Relaxed structures from a DFT study of interstitial W in Ge4Se3S (P-1)

They can include metastable forms and reference structures, such as a clean host or a free molecule. Learned potentials proposed many of the starting structures, and made any amorphous part.

A periodic cell (Ge32S8Se24W), relaxed in r2SCAN+rVV10 with forces of up to 0.16 eV/Å left:
65
Lattice="-11.7588 0.0165 -0.0215 3.5389 -2.9523 -10.8487 -3.7098 -11.5476 0.0072" pbc="T T T"
Ge -5.889 -13.462 -9.557
Ge -11.779 -13.353 -9.579
Ge -3.473 -10.586 -9.478
Ge -1.135 -7.677 -9.519
Ge -9.348 -10.536 -9.405
Ge -7.013 -7.629 -9.39
Ge 1.335 -4.805 -9.419
Se -5.988 -10.922 -9.256
Ge -4.624 -4.829 -9.332
Se -8.401 -13.853 -9.206
Se -2.506 -13.802 -9.224
Se -0.107 -10.859 -9.157
Se -3.68 -8.033 -9.244
Se -1.195 -5.119 -9.231
Se -9.483 -8.015 -9.105
Se -7.073 -5.125 -8.849
S -3.061 -10.922 -7.087
Se -1.75 -2.233 -7.053
S -8.866 -10.977 -7.014
Se -1.017 -7.944 -7.004
S -10.005 -5.101 -7.012
Se -7.693 -2.096 -7.026
Se -6.447 -8.125 -6.948
S -3.897 -5.222 -6.929
Ge -2.964 -13.321 -6.713
Ge -6.465 -10.671 -6.723
Ge -1.466 -4.747 -6.703
Ge -5.177 -1.822 -6.749
Ge -0.723 -10.433 -6.65
Ge -3.793 -7.739 -6.636
Ge -10.043 -7.529 -6.543
Ge -7.765 -4.51 -6.41
Ge -7.946 -7.138 -5.03
Ge -4.945 -4.209 -4.978
Ge -6.815 -12.669 -4.18
Ge -11.241 -3.947 -4.169
Ge -10.213 -9.726 -4.139
Ge -4.413 -9.666 -4.092
Ge -2.045 -6.859 -4.062
W -7.073 -4.998 -4.065
Ge -9.003 -1.117 -4.115
Se -10.2 -12.278 -3.866
Se -11.173 -6.478 -3.925
S -2.972 -3.574 -3.938
Se -4.327 -12.263 -3.85
S -7.847 -9.296 -3.842
S -2.01 -9.286 -3.778
Se -5.051 -6.704 -3.779
S -8.927 -3.486 -3.504
Se -8.158 -6.255 -1.902
Se -6.073 -3.692 -1.845
Se -10.738 -9.322 -1.664
Se -11.89 -3.555 -1.681
Se -3.584 -0.705 -1.692
Se -4.843 -9.427 -1.572
Se -9.485 -0.601 -1.641
Ge -10.676 -6.76 -1.483
Se -2.287 -6.488 -1.54
Ge -7.388 -9.68 -1.45
Ge -13.285 -9.596 -1.445
Ge -2.629 -3.972 -1.438
Ge -6.08 -1.177 -1.43
Ge -0.238 -1.031 -1.372
Ge -4.852 -6.857 -1.294
Ge -8.396 -3.959 -0.916

A periodic cell (Ge32S8Se24W, charge -2), relaxed in r2SCAN+rVV10 with forces of up to 0.19 eV/Å left:
65
Lattice="-11.7588 0.0165 -0.0215 3.5389 -2.9523 -10.8487 -3.7098 -11.5476 0.0072" pbc="T T T"
Ge -1.248 -7.612 -9.597
Ge -9.322 -10.572 -9.524
Ge -6.943 -7.605 -9.512
Ge -11.707 -13.463 -9.391
Ge -5.927 -13.311 -9.367
Ge -3.541 -10.487 -9.367
Se -9.467 -8.04 -9.406
Ge 1.328 -4.828 -9.432
Ge -4.566 -4.717 -9.356
Se -0.077 -10.902 -9.294
Se -7.05 -5.084 -9.264
Se -2.484 -13.856 -9.164
Se -1.218 -5.089 -9.204
Se -8.407 -13.722 -9.068
Se -3.68 -7.993 -9.096
Se -6.034 -10.77 -9.008
Se -0.723 -8.021 -7.103
S -9.952 -5.295 -7.069
S -2.923 -10.94 -7.026
S -9.049 -10.823 -7.023
Ge -10.041 -7.66 -6.973
Se -6.786 -7.602 -6.906
S -4.1 -5.041 -6.949
Se -1.738 -2.231 -6.923
Se -7.776 -2.114 -6.915
Ge -12.294 -10.609 -6.81
Ge -2.917 -13.331 -6.667
Ge -1.711 -4.76 -6.682
Ge -9.038 -13.229 -6.495
Ge -7.601 -4.969 -6.49
Ge -6.781 -10.712 -6.438
Ge -4.24 -7.43 -6.302
W -8.526 -8.936 -5.5
Ge -8.142 -6.711 -4.385
Ge -1.793 -7.084 -4.283
Ge -5.323 -3.993 -4.21
Ge -12.805 -12.616 -4.063
Ge -6.877 -12.544 -4.061
Ge -4.72 -9.702 -4.062
Ge 0.41 -3.833 -4.117
Ge -10.398 -9.606 -3.997
S -12.878 -9.387 -3.907
Se -5.425 -6.522 -3.886
Se -11.168 -6.326 -3.864
Se -4.358 -12.22 -3.798
Se -10.308 -12.138 -3.771
S -7.109 -9.863 -3.767
S -2.998 -3.653 -3.825
S -8.987 -3.446 -3.767
Se -2.363 -6.581 -1.765
Se -8.294 -6.399 -1.788
Se -11.868 -3.536 -1.655
Se -5.979 -3.549 -1.694
Se -9.45 -0.608 -1.575
Ge -13.045 -9.596 -1.452
Se -4.658 -9.403 -1.535
Se -10.472 -9.291 -1.515
Ge -2.627 -4.029 -1.514
Se -3.552 -0.785 -1.48
Ge -4.828 -6.861 -1.385
Ge -8.478 -3.888 -1.424
Ge -7.227 -9.769 -1.326
Ge -10.732 -6.73 -1.331
Ge -0.199 -1.019 -1.265
Ge -6.066 -1.064 -1.249

A periodic cell (Ge32S8Se24W, charge -2), relaxed in r2SCAN+rVV10:
65
Lattice="-11.7588 0.0165 -0.0215 3.5389 -2.9523 -10.8487 -3.7098 -11.5476 0.0072" pbc="T T T"
Ge -5.98 -13.247 -9.817
Ge -6.965 -7.631 -9.591
Ge -1.166 -7.597 -9.619
Ge -11.754 -13.454 -9.483
Ge -9.319 -10.596 -9.487
Ge -3.478 -10.525 -9.491
Ge -4.544 -4.779 -9.424
Ge 1.346 -4.785 -9.372
Se -6.004 -10.77 -9.337
Se -8.463 -13.8 -9.246
Se -0.072 -10.933 -9.249
Se -9.468 -8.071 -9.217
Se -3.631 -7.956 -9.197
Se -7.071 -5.105 -9.218
Se -1.183 -5.066 -9.214
Se -2.501 -13.821 -9.138
S -8.855 -10.952 -7.116
S -3.125 -10.891 -7.073
Se -0.72 -7.971 -7.12
Se -6.571 -7.929 -7.121
S -9.963 -5.14 -7.027
S -4.1 -5.06 -7.032
Se -7.612 -2.223 -6.979
Se -1.79 -2.148 -7.025
Ge -8.779 -13.362 -6.762
Ge -6.484 -10.496 -6.813
Ge -0.648 -10.507 -6.754
Ge -3.011 -13.245 -6.654
Ge -9.993 -7.589 -6.726
Ge -4.069 -7.489 -6.654
Ge -7.566 -4.784 -6.692
Ge -1.718 -4.672 -6.696
Ge -10.631 -9.512 -4.761
S -7.099 -9.771 -4.416
Ge -3.045 -1.335 -4.351
Ge -1.97 -7.002 -4.113
Ge -5.422 -4.075 -4.129
Ge -11.284 -3.94 -4.139
Ge -9.072 -1.115 -4.14
Ge -4.674 -9.682 -4.006
Ge -8.48 -7.666 -3.991
Se -5.444 -6.521 -3.877
Se -10.241 -12.297 -3.769
Se -4.346 -12.256 -3.804
S -1.471 -9.345 -3.812
S -2.994 -3.705 -3.831
S -8.931 -3.539 -3.792
Se -11.251 -6.45 -3.742
W -8.95 -10.129 -3.09
Se -3.75 -0.533 -1.815
Se -4.976 -9.328 -1.572
Se -2.439 -6.48 -1.623
Se -8.387 -6.408 -1.596
Se -5.945 -3.683 -1.617
Se -11.834 -3.531 -1.646
Se -9.5 -0.637 -1.634
Ge -13.253 -9.627 -1.514
Ge -2.582 -3.942 -1.464
Ge -4.981 -6.783 -1.435
Ge -8.477 -3.906 -1.402
Se -10.661 -9.4 -1.342
Ge -6.088 -1.17 -1.265
Ge -0.238 -1.02 -1.313
Ge -10.802 -6.796 -1.13
Ge -7.559 -9.456 -1.044

A periodic cell (Ge32S8Se24W, charge -1, atomic moments summing to 0.9 μB), relaxed in r2SCAN+rVV10 with forces of up to 0.14 eV/Å left:
65
Lattice="-11.7588 0.0165 -0.0215 3.5389 -2.9523 -10.8487 -3.7098 -11.5476 0.0072" pbc="T T T"
Ge -9.262 -10.57 -9.768
Ge -7.062 -7.932 -9.784
Ge -11.786 -13.495 -9.565
Se -9.561 -8.05 -9.582
Ge -1.07 -7.709 -9.575
Ge -6.002 -13.305 -9.452
Ge 1.375 -4.852 -9.472
Ge -4.517 -4.811 -9.422
Se -0.137 -10.99 -9.346
Ge -3.629 -10.606 -9.301
Se -2.519 -13.881 -9.211
Se -8.451 -13.792 -9.169
Se -6.218 -10.764 -9.167
Se -3.561 -8.055 -9.202
Se -6.979 -5.298 -9.228
Se -1.125 -5.182 -9.212
W -7.932 -9.4 -7.681
S -9.855 -5.322 -7.11
S -3.102 -10.936 -7.014
Se -0.466 -8.149 -7.049
S -4.001 -5.14 -7.034
Se -7.702 -2.334 -7.044
Se -1.788 -2.181 -6.986
S -9.492 -10.977 -6.888
Ge -12.169 -10.708 -6.865
Ge -9.793 -7.669 -6.932
Ge -7.463 -4.856 -6.772
Ge -8.966 -13.285 -6.654
Ge -2.991 -13.302 -6.7
Se -6.323 -7.785 -6.651
Ge -3.784 -7.537 -6.684
Ge -1.652 -4.707 -6.707
Ge -6.644 -10.139 -5.597
Ge -4.327 -9.831 -4.331
Ge -1.84 -7.109 -4.249
Ge -11.255 -4.001 -4.248
Ge -6.764 -12.655 -4.137
Ge -10.436 -9.693 -4.11
Ge -7.889 -6.833 -4.134
Ge -5.471 -3.928 -4.112
Ge -9.006 -1.16 -4.118
Se -4.279 -12.312 -3.853
S -3.084 -3.573 -3.87
Se -10.226 -12.243 -3.777
S -1.557 -9.42 -3.833
Se -11.159 -6.492 -3.823
Se -5.386 -6.449 -3.771
S -8.906 -3.579 -3.802
S -7.96 -9.264 -3.709
Se -4.879 -9.392 -1.788
Se -2.443 -6.502 -1.795
Se -11.851 -3.569 -1.792
Se -10.637 -9.392 -1.58
Se -8.327 -6.429 -1.616
Se -5.983 -3.551 -1.612
Se -9.423 -0.681 -1.619
Se -3.548 -0.68 -1.64
Ge -13.194 -9.64 -1.493
Ge -2.603 -3.967 -1.55
Ge -8.518 -3.893 -1.404
Ge -7.347 -9.702 -1.339
Ge -4.912 -6.885 -1.311
Ge -0.151 -1.071 -1.323
Ge -6.055 -1.025 -1.279
Ge -10.788 -6.85 -1.227

A periodic cell (Ge72S18Se54W, charge +1, atomic moments summing to 0.9 μB), relaxed in r2SCAN+rVV10:
145
Lattice="7.2487 8.5952 -10.8559 7.1351 8.7137 10.8612 10.3895 -8.62 10.8881" pbc="T T T"
S 5.548 6.317 -7.064
Se 7.882 9.271 -7.009
Ge 7.932 6.711 -6.744
Ge 7.583 4.62 -4.128
Ge 10.05 7.568 -4.136
Ge 12.318 10.379 -4.075
Se 4.22 5.028 -3.86
Se 9.016 10.799 -3.864
Se 10.109 5.015 -3.844
S 12.429 7.966 -3.78
Se 9.513 7.924 -1.66
Se 10.592 2.137 -1.624
Se 4.713 2.168 -1.621
Se 7.137 5.067 -1.646
Se 13.02 5.051 -1.608
Se 11.903 10.833 -1.598
Ge 2.187 1.873 -1.466
Ge 6.976 7.614 -1.471
Ge 11.689 13.369 -1.454
Ge 8.068 1.822 -1.419
Ge 13.951 1.802 -1.401
Ge 4.632 4.713 -1.364
Ge 10.509 4.678 -1.354
Ge 12.879 7.584 -1.422
Ge 9.392 10.457 -1.368
Ge 10.832 6.794 1.301
Ge 11.937 0.938 1.365
Ge 6.123 1.017 1.403
Ge 17.857 0.988 1.392
Ge 8.535 3.924 1.445
Ge 14.465 3.878 1.444
Ge 16.7 6.781 1.398
Ge 15.709 12.521 1.393
Se 11.935 3.487 1.54
Se 8.319 6.461 1.478
Ge 13.322 9.606 1.48
Se 3.609 0.639 1.638
Se 13.189 12.151 1.632
Se 15.605 15.069 1.63
Se 15.348 0.606 1.665
Se 17.776 3.526 1.697
Se 6.041 3.57 1.683
Se 10.779 9.291 1.689
Se 16.632 9.315 1.7
Se 9.438 0.721 1.794
Se 14.2 6.4 1.761
S 7.791 9.317 3.733
S 4.155 -2.251 3.836
S 10.035 -2.251 3.842
S 3.118 3.538 3.812
S 14.852 3.476 3.81
Se 12.384 0.644 3.863
Se 6.473 0.707 3.917
S 9.085 3.701 3.899
Se 11.253 6.319 3.853
Se 17.136 6.434 3.895
Ge 7.776 6.975 3.855
S 13.739 9.296 3.865
Se 10.196 12.175 3.868
Se 16.082 12.223 3.893
Ge 11.551 3.754 3.999
Ge 3.157 1.094 4.125
Ge 12.737 12.602 4.118
Ge 6.532 -1.858 4.193
Ge 12.417 -1.903 4.183
Ge 14.901 1.051 4.157
Ge 17.223 3.872 4.18
Ge 5.486 3.952 4.155
Ge 19.653 6.873 4.177
Ge 10.195 9.635 4.162
Ge 16.131 9.673 4.193
Ge 8.965 1.159 4.349
Ge 13.816 6.897 4.292
W 9.243 5.699 5.405
Ge 8.815 -1.103 6.735
Ge 6.224 -4.006 6.762
Ge 12.076 -3.998 6.792
Ge 14.558 -1.038 6.753
Ge 10.987 1.848 6.795
Ge 16.875 1.785 6.775
Ge 13.4 4.747 6.77
Ge 19.347 4.739 6.771
Ge 15.87 7.438 6.763
Ge 21.658 7.557 6.779
Ge 18.274 10.493 6.758
Ge 12.381 10.571 6.764
S 10.794 4.435 6.916
Ge 7.66 4.68 6.925
Ge 9.989 7.45 6.915
Se 8.748 -3.637 7.046
Se 13.534 2.187 6.989
S 11.147 -0.86 7.101
S 16.943 -0.655 7.062
Se 7.628 2.22 7.067
S 16.036 5.08 7.107
S 21.756 5.117 7.071
Se 18.355 7.949 7.058
Se 12.391 7.977 7.057
S 14.757 10.902 7.08
S 20.654 10.878 7.094
Se 8.155 -0.704 9.219
Se 14.032 -0.694 9.24
Se 7.033 5.104 9.205
Se 9.465 7.988 9.207
Se 9.229 -6.489 9.258
Se 11.703 -3.69 9.304
Se 10.65 2.035 9.338
Se 16.447 2.212 9.268
Ge 10.597 4.602 9.29
Se 13.126 5.04 9.315
Se 18.949 5.043 9.278
Se 15.36 7.999 9.251
Se 21.25 7.984 9.273
Ge 11.506 -1.114 9.425
Ge 16.365 4.771 9.426
Ge 13.927 1.852 9.487
Ge 6.931 7.658 9.483
Ge 9.183 -3.964 9.559
Ge 8.125 1.792 9.602
Ge 12.895 7.577 9.597
Ge 18.758 7.574 9.562
Ge 15.289 -1.765 12.149
Ge 17.735 1.113 12.225
Ge 13.044 -4.724 12.337
Ge 11.919 1.042 12.323
Ge 20.174 3.916 12.256
Ge 14.308 3.978 12.255
Ge 10.892 6.802 12.331
Ge 22.623 6.777 12.331
Ge 16.708 6.902 12.345
Se 12.819 -2.185 12.528
Se 15.222 0.769 12.507
Se 11.793 3.592 12.507
Se 17.656 3.622 12.517
Se 20.101 6.445 12.559
Se 14.197 6.529 12.563
Se 15.742 -2.096 14.667
S 12.345 0.701 14.699
Se 14.698 3.639 14.757
Ge 14.731 1.084 15.017
Ge 11.366 4.029 15.005
Ge 17.225 4.041 15.021
Ge 16.883 1.916 17.63
Se 16.921 -0.634 17.896
S 19.28 2.243 17.926

A periodic cell (Ge32S8Se24W, charge +3, atomic moments summing to 2.4 μB), relaxed in r2SCAN+rVV10:
65
Lattice="-11.7588 0.0165 -0.0215 3.5389 -2.9523 -10.8487 -3.7098 -11.5476 0.0072" pbc="T T T"
Ge -6.044 -13.302 -9.757
Ge -11.704 -13.382 -9.568
Ge -6.943 -7.689 -9.563
Ge -1.065 -7.729 -9.606
Ge 1.399 -4.825 -9.589
Ge -9.413 -10.508 -9.496
Ge -3.57 -10.529 -9.484
Ge -4.511 -4.757 -9.455
Se -8.445 -13.769 -9.341
Se -6.078 -10.844 -9.33
Se -9.463 -8.001 -9.296
Se -3.588 -8.017 -9.304
Se -6.996 -5.14 -9.314
Se -2.477 -13.82 -9.226
Se -0.136 -10.885 -9.197
Se -1.125 -5.168 -9.236
S -9.957 -5.076 -7.217
S -8.829 -10.955 -7.068
S -3.121 -10.801 -7.121
Se -0.688 -7.906 -7.087
S -4.17 -5.1 -7.077
Se -7.616 -2.229 -7.077
Se -1.863 -2.109 -7.098
Se -6.548 -8.013 -7.048
Ge -6.402 -10.556 -6.778
Ge -4.042 -7.554 -6.762
Ge -9.93 -7.479 -6.814
Ge -7.568 -4.763 -6.807
Ge -5.09 -1.865 -6.806
Ge -0.709 -10.429 -6.728
Ge -3.198 -13.128 -6.337
Ge -1.933 -4.528 -6.292
Ge -9.958 -9.99 -4.938
Ge -3.096 -1.201 -4.277
Ge -4.471 -9.691 -4.182
Ge -2.064 -6.924 -4.172
Ge -5.503 -3.998 -4.244
Ge -11.255 -3.931 -4.198
Ge -7.984 -7.097 -4.071
Ge -8.857 -1.119 -4.093
S -3.05 -3.658 -3.991
Se -4.263 -12.249 -3.941
S -2.095 -9.335 -3.852
Se -11.284 -6.445 -3.918
Se -5.454 -6.532 -3.841
S -8.871 -3.565 -3.83
Se -10.024 -12.184 -3.689
S -7.977 -9.567 -3.629
Se -10.953 -9.208 -1.967
W -9.011 -10.762 -1.672
Se -2.447 -6.493 -1.67
Se -5.946 -3.71 -1.657
Se -11.817 -3.57 -1.732
Se -3.327 -0.895 -1.685
Se -4.776 -9.341 -1.565
Se -8.39 -6.493 -1.637
Se -9.362 -0.681 -1.649
Ge -13.371 -9.712 -1.464
Ge -2.56 -3.975 -1.535
Ge -10.89 -6.736 -1.386
Ge -8.506 -3.954 -1.449
Ge -0.088 -1.08 -1.378
Ge -4.95 -6.792 -1.326
Ge -5.712 -1.546 -0.552
Ge -6.882 -9.843 -0.478

A periodic cell (Ge32S8Se24W, charge -4), relaxed in r2SCAN+rVV10 with forces of up to 0.15 eV/Å left:
65
Lattice="-11.7588 0.0165 -0.0215 3.5389 -2.9523 -10.8487 -3.7098 -11.5476 0.0072" pbc="T T T"
Ge -7.001 -7.607 -9.554
Ge -1.017 -7.617 -9.624
Ge -11.692 -13.313 -9.512
Ge -3.439 -10.564 -9.451
Ge -9.301 -10.509 -9.498
Ge -4.547 -4.775 -9.453
Ge 1.382 -4.597 -9.439
Se -2.569 -13.603 -9.314
Ge -5.792 -13.455 -9.32
Se -3.547 -7.997 -9.299
Se -1.132 -5.088 -9.261
Se -9.439 -7.995 -9.165
Se -7.062 -5.077 -9.178
Se -8.317 -13.816 -9.096
Se -5.944 -10.892 -9.086
Se -0.033 -10.836 -9.138
S -8.797 -10.919 -7.057
S -3.053 -10.856 -7.091
Se -0.709 -7.893 -7.121
S -4.046 -5.168 -7.072
S -10.047 -4.714 -7.105
Se -6.512 -7.978 -7.047
Se -7.577 -2.062 -6.953
Ge -2.854 -13.363 -6.757
Ge -3.989 -7.579 -6.788
Se -1.705 -2.25 -6.763
Ge -1.661 -4.794 -6.725
Ge -8.777 -13.277 -6.62
Ge -6.418 -10.5 -6.625
Ge -0.744 -10.361 -6.555
Ge -7.701 -4.581 -6.637
Ge -10.033 -7.414 -6.388
Ge -10.355 -9.242 -4.477
Ge -2.09 -6.86 -4.341
S -1.784 -9.279 -4.176
Ge -11.148 -3.794 -4.207
Ge -12.771 -12.175 -4.087
Ge -4.217 -9.692 -4.146
Ge -7.94 -6.861 -4.071
Se -11.373 -6.336 -4.145
Ge -5.41 -4.001 -4.085
Ge -3.106 -1.159 -4.103
S -7.957 -9.294 -3.899
Se -5.369 -6.55 -3.857
S -8.835 -3.778 -3.886
Se -4.278 -12.252 -3.817
S -3.026 -3.573 -3.749
Se -10.308 -12.202 -3.616
W -11.835 -10.127 -2.723
Ge -11.248 -7.646 -1.782
Se -2.406 -6.425 -1.75
Se -4.29 -9.417 -1.67
Se -8.498 -6.612 -1.662
Se -11.771 -3.575 -1.681
Ge -7.543 -9.6 -1.601
Ge -8.522 -4.098 -1.565
Se -5.937 -3.772 -1.641
Se -3.569 -0.687 -1.624
Se -9.408 -0.648 -1.484
Ge -4.858 -6.956 -1.357
Ge -2.517 -3.921 -1.391
Ge -0.197 -1.041 -1.321
Ge -6.049 -1.209 -1.235
Se -9.998 -9.792 -0.995
Ge -13.47 -9.566 -0.846

A periodic cell (Ge32S8Se24W, charge -4), relaxed in r2SCAN+rVV10 with forces of up to 0.13 eV/Å left:
65
Lattice="-11.7588 0.0165 -0.0215 3.5389 -2.9523 -10.8487 -3.7098 -11.5476 0.0072" pbc="T T T"
Ge -1.133 -7.511 -9.631
Ge -11.754 -13.465 -9.479
Ge -6.992 -7.657 -9.499
Ge -5.793 -13.318 -9.433
Ge -9.372 -10.597 -9.437
Ge 1.328 -4.877 -9.422
Se -8.313 -13.68 -9.278
Ge -3.465 -10.296 -9.33
Se -9.538 -8.05 -9.269
Se -7.05 -5.099 -9.272
Se -1.132 -5.081 -9.286
Se -0.152 -10.941 -9.183
Se -3.636 -7.757 -9.199
Ge -4.497 -4.735 -9.238
Se -2.452 -13.909 -9.09
Se -5.965 -10.782 -9.142
S -8.942 -10.905 -7.072
Se -0.512 -7.977 -7.088
Se -6.889 -7.879 -6.986
S -9.851 -5.245 -7.049
Se -7.528 -2.256 -7.008
S -3.119 -10.301 -6.931
S -4.528 -4.78 -6.89
Se -1.732 -2.167 -6.949
Ge -5.021 -1.858 -6.775
Ge -0.714 -10.463 -6.686
Ge -6.628 -10.397 -6.655
Ge -9.625 -7.653 -6.702
Ge -7.186 -4.783 -6.703
Ge -3.987 -8.032 -6.596
Ge 0.772 -1.784 -6.569
Ge -2 -4.802 -6.367
Ge 0.615 -3.989 -5.268
Ge -2.024 -7.16 -5.204
Ge -3.065 -1.164 -4.228
Ge -4.245 -9.754 -4.073
Ge -10.34 -9.618 -4.094
Ge -8.026 -6.794 -4.063
Ge -5.424 -3.97 -4.128
Ge -8.945 -1.198 -4.147
W -1.206 -5.084 -4.026
Se -4.261 -12.317 -3.858
S -8.967 -3.59 -3.908
Se -10.179 -12.25 -3.819
S -7.922 -9.243 -3.784
Se -5.356 -6.476 -3.848
S -1.924 -9.393 -3.747
Se -11.004 -6.743 -3.698
S -3.049 -3.537 -3.548
Se -11.952 -3.707 -1.862
Se -2.359 -6.328 -1.824
Se -6.007 -3.578 -1.652
Se -3.548 -0.611 -1.705
Se -4.854 -9.328 -1.625
Se -9.433 -0.76 -1.624
Ge -7.405 -9.627 -1.451
Se -10.702 -9.479 -1.548
Se -8.234 -6.477 -1.52
Ge -8.576 -3.935 -1.529
Ge -13.247 -9.739 -1.421
Ge -4.845 -6.751 -1.404
Ge -0.181 -1.213 -1.375
Ge -10.794 -6.909 -1.269
Ge -6.036 -1.044 -1.325
Ge -2.554 -3.966 -1.015

A periodic cell (Ge32S8Se24W, charge -4), relaxed in r2SCAN+rVV10 with forces of up to 0.16 eV/Å left:
65
Lattice="-11.7588 0.0165 -0.0215 3.5389 -2.9523 -10.8487 -3.7098 -11.5476 0.0072" pbc="T T T"
Ge -11.836 -13.306 -9.745
Ge -1.141 -7.693 -9.599
Ge -7.049 -7.593 -9.527
Ge 1.363 -4.745 -9.457
Se -2.6 -13.717 -9.374
Ge -5.975 -13.477 -9.377
Se -0.193 -10.813 -9.377
Ge -3.547 -10.628 -9.384
Ge -9.427 -10.337 -9.382
Se -9.515 -7.85 -9.352
Ge -4.58 -4.7 -9.313
Se -3.647 -8.066 -9.243
Se -1.167 -5.178 -9.221
Se -7.08 -5.049 -9.222
Se -6.073 -10.986 -9.068
Se -8.458 -13.735 -8.842
Se -7.916 -2.077 -7.205
S -3.017 -10.973 -7.079
S -10.123 -4.778 -7.09
Se -0.712 -8.081 -6.986
Se -6.587 -7.994 -7.039
S -4.075 -5.254 -7.03
Se -1.602 -2.35 -6.982
Ge -0.761 -10.56 -6.916
S -9.385 -10.276 -6.919
Ge 1.139 -2.222 -6.84
Ge -4.104 -7.688 -6.742
Ge -1.705 -4.822 -6.685
Ge -7.75 -4.56 -6.727
Ge -6.935 -10.768 -6.549
Ge -8.608 -13.142 -6.322
Ge -10.065 -7.772 -6.114
W -10.802 -11.8 -5.595
Ge -5.369 -3.548 -4.674
Ge -10.406 -9.664 -4.36
Ge -3.119 -1.211 -4.356
Ge -4.266 -9.779 -4.283
Ge -7.776 -7.155 -4.244
Ge -2.125 -6.824 -4.162
Ge 0.403 -3.794 -4.097
Ge -12.695 -12.549 -4.049
Se -3.56 -12.296 -3.974
Se -5.348 -6.731 -3.969
S -2.967 -3.635 -3.951
Se -11.35 -6.332 -3.898
S -7.884 -9.527 -3.817
S -1.946 -9.217 -3.842
S -8.971 -3.402 -3.777
Se -5.75 -1.219 -3.689
Se -10.77 -9.281 -1.82
Se -4.844 -9.548 -1.738
Se -8.375 -6.456 -1.724
Se -2.533 -6.466 -1.667
Se -11.868 -3.53 -1.655
Ge -2.688 -3.89 -1.567
Se -9.135 -0.578 -1.566
Ge -7.344 -9.9 -1.474
Ge -13.241 -9.58 -1.489
Ge -5.055 -6.96 -1.521
Se -5.854 -3.832 -1.477
Se -3.283 -0.891 -1.498
Ge -10.851 -6.771 -1.424
Ge -8.368 -3.948 -1.364
Ge 0.047 -0.983 -1.433
Ge -5.744 -1.384 -0.951

A periodic cell (Ge32S8Se24W, charge -3, atomic moments summing to 0.7 μB), relaxed in r2SCAN+rVV10 with forces of up to 0.14 eV/Å left:
65
Lattice="-11.7588 0.0165 -0.0215 3.5389 -2.9523 -10.8487 -3.7098 -11.5476 0.0072" pbc="T T T"
Ge -5.915 -13.5 -9.557
Ge -1.14 -7.756 -9.531
Ge -11.665 -13.419 -9.444
Ge -3.452 -10.642 -9.39
Ge -6.988 -7.453 -9.413
Ge 1.301 -4.839 -9.397
Ge -4.551 -4.714 -9.418
Se -2.453 -13.809 -9.268
Ge -9.244 -10.443 -9.295
Se -1.264 -5.219 -9.303
Se -0.008 -10.856 -9.202
Se -3.649 -8.1 -9.189
Se -8.334 -13.792 -9.065
Se -5.936 -11.011 -9.072
Se -9.479 -7.903 -9.14
Se -7.079 -4.908 -9.137
S -3.953 -5.194 -7.056
Se -1.504 -2.432 -7.075
S -2.906 -10.992 -7.045
Se -0.753 -8.045 -7.01
S 1.275 -5.021 -7.015
S -8.858 -10.777 -6.905
Se -6.656 -7.513 -6.9
Se -7.747 -2.105 -6.939
Ge -12.293 -10.588 -6.731
Ge -4.128 -7.565 -6.686
Ge -1.273 -4.977 -6.724
Ge 1.029 -1.864 -6.748
Ge -6.449 -10.47 -6.561
Ge -10.067 -7.355 -6.644
Ge -7.526 -5.023 -6.588
Ge -9.024 -13.211 -6.381
Ge -5.429 -4.292 -5.327
Ge -6.463 -12.666 -5.224
Ge -10.209 -9.72 -4.173
Ge -4.314 -9.698 -4.11
Ge -7.893 -6.969 -4.101
W -4.595 -2.31 -4.099
Ge -9.018 -1.171 -4.147
Ge -2.184 -6.719 -4.018
Ge 0.249 -3.813 -3.99
Se -4.274 -12.248 -3.875
S -7.827 -9.398 -3.813
S -1.98 -9.295 -3.759
Se -5.412 -6.515 -3.834
Se -11.395 -6.358 -3.793
S -8.96 -3.544 -3.822
S -2.703 -3.889 -3.668
Se -10.231 -12.222 -3.576
Se -5.813 -3.487 -1.927
Se -3.653 -0.859 -1.868
Se -10.791 -9.287 -1.655
Se -4.919 -9.389 -1.612
Se -8.351 -6.415 -1.631
Se -9.473 -0.638 -1.634
Ge -7.427 -9.88 -1.473
Se -2.457 -6.561 -1.475
Ge -8.346 -3.822 -1.536
Se -11.734 -3.562 -1.492
Ge -13.326 -9.638 -1.443
Ge -2.572 -3.967 -1.368
Ge -10.861 -6.761 -1.323
Ge -4.979 -6.823 -1.308
Ge -0.226 -1.046 -1.336
Ge -6 -1.143 -0.983
